At the r2SCAN+rVV10 level, Fe_5 cluster on clean Si-Co-Si-trilayer-terminated CoSi$_{2}$(111) (unreacted with the surface) (remark: this method missed its lab check; the flat form isn't level) shows a heaped or upright minus flat-lying energy difference of 1.79 eV. According to r²SCAN, an H atom (neighbours Zn at 1.56 Å (which has 3 O); nearest O at 2.56 and 2.58 Å) at an O vacancy holding one H (charge -1; as H on metal; the missing O was bonded to 1 Ga and 2 Zn; nearest metals Zn at 1.5 Å, Ga at 1.6 Å, Zn at 1.9 Å, Ga at 3.2 Å and Zn at 3.2 Å) in Ga-Zn-O in the amorphous phase (Ga:Zn at. ratio 1:2) (remark: such values missed their lab check, which had only other elements; a learned potential made the glass; metals trap two of the electrons, and in HSE06 such forms are almost never as stable as charge +1) has a C_Q(²H) of 0.068 MHz and an electric-field-gradient (EFG) asymmetry η of 0.10. At the optB88-vdW//rev-vdW-DF2 level, BH$_{3}$* → BH$_{2}$* + H* on Rh(111) with 1.3 hfac ligands per nm² preadsorbed (1.57 nm² cell, hfac: hexafluoroacetylacetonate) (remark: the same calculation in rev-vdW-DF2 missed its lab check on clean surfaces' barriers; the clean surface's cell may differ in width) shows a transition-state energy relative to that on the clean surface, both referenced to the gas phase of -0.02 eV. According to HSE06 on r2SCAN geometries, an O atom (bonded to 2 In and 1 Zn; 2.79 Å from the defect) at an O vacancy (charge 0; the missing O was bonded to 2 In and 1 Zn; nearest metals In at 1.6 Å, Zn at 1.6 Å, In at 2.1 Å, Zn at 2.9 Å and Zn at 3.2 Å) in In-Zn-O in the amorphous phase (In:Zn at. ratio 1:2) (remark: such values missed their lab check; a learned potential made the glass) has a ¹⁷O quadrupolar coupling constant C_Q of 4.53 MHz. At the LAK on r2SCAN geometries level, an O atom (bonded to 4 In; 2.56 Å from the defect) at an O vacancy holding one H (charge +1; as H on metal; the missing O was bonded to 4 In; nearest metals In at 1.9 Å, In at 2.1 Å, In at 2.4 Å, In at 2.6 Å and In at 3.3 Å) in amorphous In-Zn oxide (In:Zn = 2:1) (remark: such values missed their lab check; a learned potential made the glass) shows a ¹⁷O quadrupolar coupling constant C_Q of 1.67 MHz. At the PBEsol on rescaled r2SCAN geometries level, a free-standing 0.58 nm diameter [10-10] nanowire of TaSi2 [P6222] (15 atoms per repeat, as Ta5Si10, 300 K, current along the wire) (remark: not checked against measurements; partly reconstructed from the ideal cut) shows a ballistic conductance G$_{b}$ of 1.76 G₀, a ballistic conductance per unit area of 0.524 ×10¹⁵ S/m², an area-normalized ballistic conductance relative to bulk of 1.46 and a bulk-normalized conductivity (CRTA, same τ as bulk) of 1.75. According to r²SCAN, Si3Ge (P-4m2) with Tl on 6.25% of the Ge sites (7.5×10²⁰ cm⁻³) (ordered alloy, periodic array of neutral dopants, at the undoped r2SCAN lattice, no spin-orbit coupling) (remark: not checked against measurements) has a hole Fermi energy (E$_{v}$ − E$_{F}$) with the acceptors replaced by host atoms and their holes compensated by jellium of 0.284 eV. According to ωB97X-D3(BJ), the insertion reaction Ga(CH$_{3}$)$_{3}$ + SiHCl → Ga(SiHClCH$_{3}$)(CH$_{3}$)$_{2}$ in the gas phase has an internuclear distance R(Ga-C) of the ruptured bond in the reaction product of 3.65 Å, a Mayer's bond order for the ruptured gallium-carbon bond in the reaction product of 0.00, a product Ga-Si bond length (bond formed by the reaction) of 2.40 Å, a Mayer bond order of the new Ga-Si bond in the product of 0.86, a product Si-C bond length (bond formed by the reaction) of 1.87 Å and a Mayer bond order of the new Si-C bond in the product of 1.13. According to optB88-vdW//rev-vdW-DF2, CH$_{3}$ adsorbate on Al/Ni-terminated NiAl(110) with a preadsorbed dmap density of 2.4 nm⁻² (1.64 nm² cell, dmap: 1-dimethylamino-2-propoxide) (remark: the same calculation in rev-vdW-DF2 missed its lab check on clean surfaces; the layer rearranges into a lower form than its reference) has an energy of adsorption (negative = exothermic) of -1.46 eV. At the HSE06 on r2SCAN geometries level, an O atom (bonded to 1 In and 2 Zn at 1.92 to 2.07 Å) in a-InGaZnO (In:Ga:Zn = 1:1:4) (defect-free, quenched sample 6) (remark: such values missed their lab check; a learned potential made the glass; the sign means little, as η is near 1) shows a ¹⁷O quadrupolar coupling constant C_Q of -3.07 MHz. At the r2SCAN + T-matrix and Boltzmann transport level, Cu on Ga's site in wurtzite GaN [P63mc] (neutral, 2 unpaired electrons, 1e20 defects/cm³) (remark: this method missed its lab check; leaves out scattering by the defect's spin or reorientation; rough, as its electronic state depends on the k-points) shows an average rate of phonon scattering by defects at 1 THz of 0.28 ns⁻¹, an average rate of phonon scattering by defects at 1.5 THz of 1.5 ns⁻¹, an average rate of phonon scattering by defects at 2 THz of 5.1 ns⁻¹, an average rate of phonon scattering by defects at 3 THz of 31 ns⁻¹, an average rate of phonon scattering by defects at 4 THz of 57 ns⁻¹ and an average rate of phonon scattering by defects at 6 THz of 33 ns⁻¹. According to r2SCAN on r2SCAN+rVV10 geometries, the reaction Si-N + CH3OH → Si-OCH3 + H-N of one molecule with one Si-N bond in amorphous SiBCN with 8 at.% H (Si$_{28}$B$_{24}$N$_{54}$C$_{8}$H$_{10}$ model) (mean over 3 typical bonds) (remark: the same calculation in r2SCAN+rVV10 missed its lab check on reaction energies; the glass is a bond-switching model; this glass's gap and easiest reactions may be those of defects; many such bonds gave no path; at some sites the attacked bond doesn't fully break) has a Δ$_{r}$E relative to the infinitely separated molecule and glass, negative if exoergic of 2.07 eV. According to r²SCAN, interstitial H near the interface of ZrO$_{2}$/SiO$_{2}$ on Si(001) (2.1 Å into the amorphous SiO2 from interface 2, the first interface of SiO2 with ZrO2, bonded to 1 O at charge +1, bonded to 1 Zr at charge -1, Fermi level at the VBM of Si, against H2 molecules) (remark: one site in one model; not checked against measurements) has an E$_{form}$(q = +1) of 0.41 eV and an E$_{form}$(q = -1) of 0.48 eV. At the rev-vdW-DF2 level, the reaction HCHO* → CH$_{2}$* + O* on Ru(0001) precovered with 1.3 DMPD per nm² (1.59 nm² cell, dmpd: 2,4-dimethylpentadienyl) (remark: this method missed its lab check on clean surfaces' barriers; the clean surface's cell may differ in width) shows a transition-state energy relative to that on the clean surface, both referenced to the gas phase of 0.16 eV. According to r2SCAN-D4/SMD//B3LYP-D4, the aqueous SiF$_{3}$-NHCH$_{3}$ + HF reaction (Si–N cleavage, SiCN cluster model) (3 further explicit waters, etchant at 1 mol/L, associative path) (remark: this method missed its lab check; in ωB97M-V/SMD it lies below a neighboring minimum, so is no barrier from that side) has a Gibbs free energy of TS2 (2 H transfers) relative to the separated reactants at 25 °C of -17.2 kJ/mol. At the LDA level, wurtzite Al0.67Sc0.33N with Y on 16.7% of the cation sites ((0001) film at +2% biaxial strain, one quasi-random Al24Sc16Y8N48 cell, uniform polarization reversal through the layered hexagonal structure) (remark: not checked against measurements) shows a switching barrier E$_{b}$ of 55.3 meV per formula unit and an E$_{reversed}$ − E$_{initial}$ (dopants fixed in place) of 1.5 meV per formula unit.